Calculated properties

| Crystal | Space group | System | Method | Remark | Compression modulus [GPa] | experiment |
|---|---|---|---|---|---|---|
| TaIrNiAl | P4mm, No. 99 | - | SevenNet-0 (machine-learned potential) | doubtful: it relaxed to a cell whose proportions differ from the given one's by over 8% | 169 | - |
| YAgSb₂ | P4/nmm, No. 129 | - | PET-OMAD-S (machine-learned potential) | - | 71 | - |
| ordered Mg₀.₅Cd₀.₅Se | R3̄m, No. 166 | - | PET-OMAD-S (machine-learned potential) | - | 66 | - |
| ordered Hf₀.₇₅Zr₀.₂₅N | Pm3̄m, No. 221 | - | PET-OMat-S (machine-learned potential) | - | 252 | - |
| SiGe | P-6m2 | +3.6% biaxial strain in the (0001) plane | PBEsol | - | 61 | - |
| InB3N4 | P-43m | +1.5% biaxial strain in the (001) plane | PBEsol | - | 259 | - |
| tetragonal GeO₂ | - | (001) plane strained biaxially by -1.5% | PBEsol | - | 258 | unstrained GeO2 (rutile structure, P42/mnm): bulk modulus = 257.6 GPa (298 K, adiabatic) |
| InGa3As4 | P-4m2 | - | PBEsol | - | 64 | - |
| Cs₂SnI₆ | Fm3̄m, No. 225 | - | optB88-vdW | - | 14 | - |
| hcp Sc | - | - | PET-OMAD-S (machine-learned potential) | - | 48 | bulk modulus = 58.4 GPa (hcp, 298 K) |
| tetragonal PdO | - | external pressure of 15 GPa | PET-OMAD-S (machine-learned potential) | - | 234 | - |
| half-Heusler VCoSn | F-43m | - | PET-OMat-S (machine-learned potential) | - | 138 | - |